{"formula": "Ga5P2As2Sb", "sg": "I-4m2", "case": "(100) surface, 6.0 Å film", "xc": "DFT-PBE", "remark": "doubtful: it includes the strain energy of another functional's geometry", "surface energy [J/m²]": 0.60}
{"formula": "monoclinic Al₃P₂As", "sg": "Cm", "xc": "PET-MAD-S 1.6+D3(BJ) (machine-learned potential)", "shear modulus (Hill average) [GPa]": 45.74, "Young's modulus (Hill average) [GPa]": 115.1, "highest zone-centre vibration of the computed cell [cm⁻¹]": 452.8, "Poisson's ratio (Hill average)": 0.258, "Vickers hardness (empirical estimate) [GPa]": 6.907, "longitudinal speed of sound in a polycrystal [km/s]": 6.993}
{"formula": "hexagonal TaMoSe₄", "sg": "P6̄m2", "case": "point defect Taᵢ (q = 0), 24-site supercell", "xc": "DFT (LDA)", "density of states within about 0.4 eV of the Fermi level [states/eV per atom]": 0.432}
{"formula": "orthorhombic TiTaAl₄(010)", "sg": "Amm2", "case": "3.9 Å thick film", "xc": "MACE-MPA-0 (machine-learned potential)", "surface energy [J/m²]": 1.81}